We ran r2SCAN on HSE06 geometries on Sr_Ga in wurtzite GaN (charge +1, spin 1, about Cs symmetry, nucleus: Sr with 5 N at 2.30 to 3.00 Å, part of the defect, 2.34 Å from the atom with the most spin) (remark: rough, as it's sensitive to the k-mesh; the isotropic part lacks core polarization) and found that its a_iso(⁸⁷Sr) is -9.82 MHz and its b(⁸⁷Sr) (hyperfine convention A∥ = a + 2b) is -4.73 MHz.
We ran PBEsol on HSE06 geometries on C on N's site next to O on N's site in wurtzite AlN (P63mc) (charge +1, spin 1/2, about C1 symmetry, nucleus: O with 4 Al at 1.93 to 1.96 Å, part of the defect, 3.13 Å from the atom with the most spin) and found that its Fermi contact hyperfine coupling a_iso of ¹⁷O is 1.73 MHz, its anisotropic part b of the ¹⁷O hyperfine interaction (A∥ = a_iso + 2b) is -0.08 MHz and its atomic spin population (Voronoi partitioning) is -0.002 electrons.
When CoAl (Pm-3m) is calculated with DFT-r2SCAN, the q_Bader(Co), site coordinated by 8 Al + 6 Co is -2.04 e and the q_Bader(Al), site coordinated by 8 Co + 6 Al is 2.04 e.
When C1 (CaF2-type) NiSi2 with Co substituted on Si sites at the Σ11 (113)[1-10] symmetric tilt grain boundary (one solute atom per 0.72 nm²) is calculated with RPBE (remark: not checked against measurements; the cut leaves faces that lie above the crystal's plain ones), the free-surface minus interface segregation energy per solute atom (Rice-Wang, negative = embrittling), with the most stable site on either fracture surface is 0.40 eV.
When the reaction Sc(acnac)* + F* + Hacnac(g) → Sc(acnac)2* + HF(g) (acnac = 4-iminopent-2-en-2-olate) at a top Sc atom (originally bonded to 5 F) on ScF3(100), fivefold site (1.62 nm² cell) is calculated with HSE06-D3(BJ)//r2SCAN+rVV10 (remark: not checked against measurements; a state may be metastable; includes a rearrangement of the surface), the ligand-uptake reaction energy is 0.84 eV.
When randomly distributed Cu_Ir substitutional defects in Ir (Fm-3m) (5.8 per 100 lattice sites) is calculated with LDA on PBEsol geometries, the density of states at the Fermi level is 0.92 states/(eV atom).
We ran DFT-r2SCAN on a Zn atom (bonded to 4 O; 3.30 Å from the defect) at an O vacancy holding two H (charge 0; as two H on metals; the missing O was bonded to 2 Ga and 1 Zn; nearest metals Ga at 2.0 Å, Zn at 2.0 Å, Ga at 2.3 Å, Ga at 3.2 Å and Ga at 3.2 Å) in amorphous Ga-Zn oxide (Ga:Zn = 2:1) (remark: such values missed their lab check; a learned potential made the glass) and found that its ⁶⁷Zn NQCC (C_Q) is -21.0 MHz and its asymmetry parameter of the nuclear quadrupole interaction is 0.66.
We ran HSE06 on r2SCAN geometries on an O atom (bonded to 1 In and 3 Zn; 3.35 Å from the defect) at interstitial H (charge +1; as a hydroxyl; nearest metals Zn at 2.4 Å, Zn at 2.5 Å, Zn at 2.7 Å, In at 2.8 Å and Zn at 3.0 Å) in amorphous In-Zn-O with In:Zn = 1:3 (remark: such values missed their lab check; a learned potential made the glass) and found that its ¹⁷O QCC (C_Q) is -1.46 MHz.
When the Si-terminated TaSi2(10-12) slab with Nb substituted at one Si site 1.9 Å below the surface is calculated with BEEF-vdW on rescaled rev-vdW-DF2 geometries (remark: the same calculation in rev-vdW-DF2 missed its lab check on pure metals), the reaction energy ΔE for host + Nb(s) → Nb-substituted host + Si(s) is 1.76 eV and the ΔE_seg (this site minus the equivalent site at 4.2 Å depth) is -0.11 eV.
We ran r2SCAN-D4//ωB97X-D3(BJ) on the ligand redistribution WOCl4(g) + Ga(CH3)3(g) → WO(CH3)Cl3(g) + Ga(CH3)2Cl(g) (remark: not checked against measurements; one step's saddle wasn't found in DFT) and found that its relative enthalpy ΔH of the singlet TS in step 2 of 2 at 298 K (separated reactants as zero) is 0.4 kJ/mol.
When the aqueous cleavage of the Si-O bond of Si(OH)2F-OH by HF2⁻ with NH4⁺ (3 further explicit waters, etchant at 1 mol/L, its parts already together, associative path) is calculated with r2SCAN-D4/SMD//B3LYP-D4 (remark: this method missed its lab check), the Gibbs free energy of association of the separated reactants into the reactant complex at 25 °C is -5.6 kJ/mol, the Gibbs free energy of the first transition state (Si-F bond formation and H transfer) relative to the separated reactants at 25 °C is 24.7 kJ/mol, the free energy of intermediate 1 (adduct) at 25 °C with respect to the separated reactants is 2.8 kJ/mol, the ΔG(separated reactants → adduct Int2) at 25 °C is 12.3 kJ/mol, the G(TS3, Si-O breaking) − ΣG(isolated reactants) at 25 °C is 22.5 kJ/mol and the Gibbs free energy change from the separated reactants to the product complex at 25 °C is -14.4 kJ/mol.
We ran binary-encounter-Bethe (BEB) theory on G0W0 levels//ωB97X-D3(BJ) on gaseous W(CO)4(SMe2) (name: tetracarbonyl(dimethyl sulfide)tungsten) (remark: not checked against measurements) and found that its electron-impact ionisation rate coefficient for Maxwellian electrons at kT = 2 eV is 1.8e-15 m³/s, its electron-impact ionisation rate coefficient for Maxwellian electrons at kT = 3 eV is 9.6e-15 m³/s, its electron-impact ionisation rate coefficient for Maxwellian electrons at kT = 5 eV is 4.7e-14 m³/s and its electron-impact ionisation rate coefficient for Maxwellian electrons at kT = 10 eV is 2.1e-13 m³/s.